Compound, Symmetry, Theory, Result
samarium orthovanadate (SmVO4), I4_1/amd, DFT-r2SCAN, main component Vzz of the EFG tensor at V -4.19 ×10²¹ V/m²; asymmetry parameter η of the V EFG tensor 0.00; abs(CQ) for V 5.27 MHz; highest NQR transition frequency for V 1.13 MHz; main component Vzz of the EFG tensor at O 1.95 ×10²¹ V/m²; asymmetry parameter η of the O EFG tensor 0.62
XeTe4O4F20, P-1, r2SCAN+rVV10, main component Vzz of the EFG tensor at Xe -220 ×10²¹ V/m²; asymmetry parameter η of the Xe EFG tensor 0.02; abs(CQ) for Xe 606 MHz; highest NQR transition frequency for Xe 303 MHz
GeO2N, P2/m, r2SCAN+rVV10, main component Vzz of the EFG tensor at Ge -8.62 ×10²¹ V/m²; asymmetry parameter η of the Ge EFG tensor 0.56; abs(CQ) for Ge 40.9 MHz; highest NQR transition frequency for Ge 6.63 MHz; main component Vzz of the EFG tensor at N -11.4 ×10²¹ V/m²; asymmetry parameter η of the N EFG tensor 0.03
Bi3Ba, Cmcm, r2SCAN+rVV10, main component Vzz of the EFG tensor at Ba -2.14 ×10²¹ V/m²; asymmetry parameter η of the Ba EFG tensor 0.24; abs(CQ) for Ba 12.2 MHz; highest NQR transition frequency for Ba 6.17 MHz
C12H10MgO5S, C2/c, r2SCAN+rVV10, main component Vzz of the EFG tensor at Mg 0.70 ×10²¹ V/m²; asymmetry parameter η of the Mg EFG tensor 0.48; abs(CQ) for Mg 3.35 MHz; highest NQR transition frequency for Mg 0.965 MHz; main component Vzz of the EFG tensor at S -2.71 ×10²¹ V/m²; asymmetry parameter η of the S EFG tensor 0.70
AgY5, P4/mmm, DFT-r2SCAN, main component Vzz of the EFG tensor at Ag -4.25 ×10²¹ V/m²; asymmetry parameter η of the Ag EFG tensor 0.00
Al2ZnV, I-4m2, DFT-r2SCAN, main component Vzz of the EFG tensor at V -3.28 ×10²¹ V/m²; asymmetry parameter η of the V EFG tensor 0.00; abs(CQ) for V 4.13 MHz; highest NQR transition frequency for V 0.884 MHz; main component Vzz of the EFG tensor at Zn -2.45 ×10²¹ V/m²; asymmetry parameter η of the Zn EFG tensor 0.00
InAg2Ca, P6_3/mmc, DFT-r2SCAN, main component Vzz of the EFG tensor at In 16.9 ×10²¹ V/m²; asymmetry parameter η of the In EFG tensor 0.00; abs(CQ) for In 316 MHz; highest NQR transition frequency for In 52.6 MHz
CoZr6As2, P-62m, DFT-r2SCAN, main component Vzz of the EFG tensor at Co 8.82 ×10²¹ V/m²; asymmetry parameter η of the Co EFG tensor 0.00; abs(CQ) for Co 89.6 MHz; highest NQR transition frequency for Co 19.2 MHz; main component Vzz of the EFG tensor at As -1.35 ×10²¹ V/m²; asymmetry parameter η of the As EFG tensor 0.00
Hf2FeRu, P4/mmm, DFT-r2SCAN, main component Vzz of the EFG tensor at Hf 6.09 ×10²¹ V/m²; asymmetry parameter η of the Hf EFG tensor 0.91; abs(CQ) for Hf 497 MHz; highest NQR transition frequency for Hf 96.9 MHz; main component Vzz of the EFG tensor at Fe -0.02 ×10²¹ V/m²
AgGeO(AsO4), C2/c, DFT-r2SCAN, main component Vzz of the EFG tensor at As 2.97 ×10²¹ V/m²; asymmetry parameter η of the As EFG tensor 0.41; abs(CQ) for As 22.3 MHz; highest NQR transition frequency for As 11.5 MHz
RhFe5Ta6, Immm, DFT-r2SCAN, main component Vzz of the EFG tensor at Rh -0.88 ×10²¹ V/m²; asymmetry parameter η of the Rh EFG tensor 0.48
Ga2AuPdSr, P4/nmm, DFT-r2SCAN, main component Vzz of the EFG tensor at Sr 0.81 ×10²¹ V/m²; asymmetry parameter η of the Sr EFG tensor 0.00; abs(CQ) for Sr 6.00 MHz; highest NQR transition frequency for Sr 1.00 MHz; main component Vzz of the EFG tensor at Pd 8.26 ×10²¹ V/m²; asymmetry parameter η of the Pd EFG tensor 0.00
lanthanum zinc titanate (La2ZnTiO6), R-3, DFT-r2SCAN, main component Vzz of the EFG tensor at La 11.9 ×10²¹ V/m²; asymmetry parameter η of the La EFG tensor 0.00; abs(CQ) for La 59.5 MHz; highest NQR transition frequency for La 12.7 MHz; main component Vzz of the EFG tensor at Zn 1.27 ×10²¹ V/m²; asymmetry parameter η of the Zn EFG tensor 0.00
Hf6CP2, P2_1/c, DFT-r2SCAN, main component Vzz of the EFG tensor at C 0.95 ×10²¹ V/m²; asymmetry parameter η of the C EFG tensor 0.45; main component Vzz of the EFG tensor at P -2.35 ×10²¹ V/m²; asymmetry parameter η of the P EFG tensor 0.71
IrMnCuO6, P-1, r2SCAN+U, main component Vzz of the EFG tensor at Mn 1.61 ×10²¹ V/m²; asymmetry parameter η of the Mn EFG tensor 0.60; abs(CQ) for Mn 12.9 MHz; highest NQR transition frequency for Mn 3.64 MHz
KHo(CO3)2, C2/c, DFT-r2SCAN, main component Vzz of the EFG tensor at K 0.92 ×10²¹ V/m²; asymmetry parameter η of the K EFG tensor 0.25; abs(CQ) for K 1.34 MHz; highest NQR transition frequency for K 0.679 MHz; main component Vzz of the EFG tensor at C 2.89 ×10²¹ V/m²; asymmetry parameter η of the C EFG tensor 0.25
Th3Si2, P4/mbm, DFT-r2SCAN, main component Vzz of the EFG tensor at Si 2.03 ×10²¹ V/m²; asymmetry parameter η of the Si EFG tensor 0.13
Ca3Ge3Mo2O12, Ia-3d, r2SCAN+U, main component Vzz of the EFG tensor at Ca -2.32 ×10²¹ V/m²; asymmetry parameter η of the Ca EFG tensor 0.25; abs(CQ) for Ca 2.28 MHz; highest NQR transition frequency for Ca 0.486 MHz; main component Vzz of the EFG tensor at Ge -4.18 ×10²¹ V/m²; asymmetry parameter η of the Ge EFG tensor 0.00
SrSc2In9, P4/mmm, DFT-r2SCAN, main component Vzz of the EFG tensor at Sr 2.38 ×10²¹ V/m²; asymmetry parameter η of the Sr EFG tensor 0.00; abs(CQ) for Sr 17.6 MHz; highest NQR transition frequency for Sr 2.93 MHz; main component Vzz of the EFG tensor at Sc -0.78 ×10²¹ V/m²; asymmetry parameter η of the Sc EFG tensor 0.00
CsK2VF6, P21/c, r2SCAN+U, main component Vzz of the EFG tensor at Cs -13.0 ×10²¹ V/m²; asymmetry parameter η of the Cs EFG tensor 0.64; abs(CQ) for Cs 1.08 MHz; highest NQR transition frequency for Cs 0.221 MHz; main component Vzz of the EFG tensor at K 1.79 ×10²¹ V/m²; asymmetry parameter η of the K EFG tensor 0.93
AlFeMgO4, P4_122, r2SCAN+U, main component Vzz of the EFG tensor at Mg -0.50 ×10²¹ V/m²; asymmetry parameter η of the Mg EFG tensor 0.36; abs(CQ) for Mg 2.41 MHz; highest NQR transition frequency for Mg 0.706 MHz; main component Vzz of the EFG tensor at Fe -2.21 ×10²¹ V/m²; asymmetry parameter η of the Fe EFG tensor 0.98
V2CSb, R-3m, DFT-r2SCAN, main component Vzz of the EFG tensor at V 0.30 ×10²¹ V/m²; asymmetry parameter η of the V EFG tensor 0.00; abs(CQ) for V 0.375 MHz; highest NQR transition frequency for V 0.080 MHz; main component Vzz of the EFG tensor at C 0.19 ×10²¹ V/m²; asymmetry parameter η of the C EFG tensor 0.00
Cu2As, P4/nmm, DFT-r2SCAN, main component Vzz of the EFG tensor at As -6.53 ×10²¹ V/m²; asymmetry parameter η of the As EFG tensor 0.00; abs(CQ) for As 49.1 MHz; highest NQR transition frequency for As 24.5 MHz